Compound	System	Functional	Remark	Result
amorphous Si3N4 surface with 4.3 NH2 nm⁻² and 4.3 NH nm⁻²	ZrCl4 adsorbed, 1.16 nm² supercell	r²SCAN+rVV10	one patch of a glass that a learned potential made; the slab has a lower form	supercell dipole moment change due to adsorption, positive when the positive end points to the vacuum -1.09 e Å; zero-point energy correction to the adsorption energy 0.05 eV; ΔS_ads (harmonic, 250 °C, 1 bar) -188 J/(mol K)
amorphous MoO3 with 4.1 OH per nm² (a model of molybdenum's native oxide)	H2O adsorbed on a full inhibitor layer of aniline (bound by aniline + OH* → C6H6N* + H2O; 2.7 per nm²), 1.46 nm² cell	r²SCAN+rVV10	one patch of a glass that a learned potential made	supercell dipole moment change due to adsorption, positive when the positive end points to the vacuum 0.06 e Å; zero-point energy correction to the adsorption energy 0.11 eV; ΔS_ads (harmonic, 250 °C, 1 bar) -150 J/(mol K)
amorphous HfO2 at a coverage of 6.7 OH/nm² after conversion of one O-H* site to O-Ru(EtCp)* by Ru(EtCp)₂ with release of EtCpH	H2 adsorbed, 1.19 nm² supercell	r²SCAN+rVV10	one patch of a glass that a learned potential made; the adsorbed molecule has a nearly broken bond; the reference surface relaxed to a lower form	supercell dipole moment change due to adsorption, positive when the positive end points to the vacuum 0.19 e Å; zero-point energy correction to the adsorption energy 0.15 eV; ΔS_ads (harmonic, 250 °C, 1 bar) -125 J/(mol K)
a-SiO2 slab with 4.1 surface OH per nm²	H2 adsorbed on a full inhibitor layer of (diethylamino)trimethylsilane (bound by SiMe3(NEt2) + H* → SiC3H9* + C4H11N; 2.8 per nm²), 1.45 nm² supercell	r²SCAN+rVV10	one patch of a glass that a learned potential made; the slab has a lower form	supercell dipole moment change due to adsorption, positive when the positive end points to the vacuum 0.01 e Å; zero-point energy correction to the adsorption energy 0.01 eV; ΔS_ads (harmonic, 250 °C, 1 bar) -41 J/(mol K)
clean TiSi2(001) with the C54 structure	bis(tert-butylimido)bis(dimethylamido)molybdenum adsorbed, 1.57 nm² supercell	r²SCAN+rVV10	includes a rearrangement of the surface; the adsorbed molecule has a nearly broken bond; the slab has a lower form	supercell dipole moment change due to adsorption, positive when the positive end points to the vacuum 0.56 e Å; ΔWF upon adsorption -0.67 eV; zero-point energy correction to the adsorption energy 0.11 eV; ΔS_ads (harmonic, 250 °C, 1 bar) -320 J/(mol K)
TiN(111) + 1 ML O (next-layer N sites) + 1/3 ML H (on O)	bis(ethylcyclopentadienyl)ruthenium adsorbed, 0.93 nm² supercell	r²SCAN+rVV10	crowded by its periodic images	supercell dipole moment change due to adsorption, positive when the positive end points to the vacuum 0.05 e Å; ΔWF upon adsorption -0.11 eV; zero-point energy correction to the adsorption energy 0.03 eV; ΔS_ads (harmonic, 250 °C, 1 bar) -187 J/(mol K)
a-Al2O3 slab with 7.2 surface OH per nm²	MoOCl4 adsorbed, 1.11 nm² supercell	r²SCAN+rVV10	includes a surface proton's move; one patch of a glass that a learned potential made; the slab has a lower form	supercell dipole moment change due to adsorption, positive when the positive end points to the vacuum -0.26 e Å; zero-point energy correction to the adsorption energy 0.07 eV; ΔS_ads (harmonic, 250 °C, 1 bar) -188 J/(mol K)
hydroxylated monoclinic ZrO2 (-111) surface with a bridging OH density of 4.5 nm⁻²	3-hexyne adsorbed, 1.33 nm² supercell	r²SCAN+rVV10	-	supercell dipole moment change due to adsorption, positive when the positive end points to the vacuum 0.18 e Å; zero-point energy correction to the adsorption energy 0.02 eV; ΔS_ads (harmonic, 250 °C, 1 bar) -170 J/(mol K)